First-principles data

Compound	System	Functional	Remark	Total electron ionization cross section at 10 eV [Å²]	Total electron ionization cross section at 12 eV [Å²]	Total electron ionization cross section at 15 eV [Å²]	Total electron ionization cross section at 20 eV [Å²]	Total electron ionization cross section at 30 eV [Å²]	Total electron ionization cross section at 50 eV [Å²]
gaseous P(vinyl)3	name: trivinylphosphine	binary-encounter-Bethe (BEB) theory on G0W0 levels//ωB97X-D3(BJ)	not checked against measurements	0.383	1.41	3.76	8.10	14.3	19.0
gaseous Ge(OH)3	name: trihydroxogermanium	binary-encounter-Bethe (BEB) theory on G0W0 levels//ωB97X-D3(BJ)	not checked against measurements	0.0639	0.212	1.02	2.84	5.65	8.28
gaseous SnHBr	name: bromohydridotin	binary-encounter-Bethe (BEB) theory on G0W0 levels//ωB97X-D3(BJ)	not checked against measurements	0.213	1.17	3.10	5.67	8.41	9.74
gaseous RhO(OH)	name: hydroxooxorhodium	binary-encounter-Bethe (BEB) theory on G0W0 levels//ωB97X-D3(BJ)	not checked against measurements	0.0281	0.418	1.47	3.45	6.15	8.57